crystal & space group & functional & G-modulus [GPa] & modulus of elasticity in tension [GPa] \\
\hline
CaPt3Ge & P4mm & r2SCAN+rVV10 & 55 & 148 \\
Sr6CdZr(BO3)6 & R-3, No. 148 & r²SCAN & 41 & 105 \\
B2 FeCo & - & r2SCAN+rVV10 & 122 & 305 \\
In3Se2S2 & R-3m, No. 166 & r²SCAN & 14 & 37 \\
TlPaO3 & Pm-3m, No. 221 & GGA-PBEsol & 58 & 155 \\
Zr5CuIn3 & P-62m & r²SCAN & 51 & 131 \\
MgZr3 & Pm-3n, No. 223 & r²SCAN & 30 & 81 \\
ordered In0.75Ga0.25Sb & P-43m, No. 215 & r2SCAN+rVV10 & 25 & 63 \\
Rb4MgF6 & R-3c, No. 167 & r2SCAN+rVV10 & 19 & 48 \\
ordered Zr0.5Ti0.5N & R-3m, No. 166 & r²SCAN & 168 & 418 \\
TaWO5 & P-1, No. 2 & r2SCAN+U & 75 & 189 \\
Ti3ON & C2/m, No. 12 & r²SCAN & 99 & 255 \\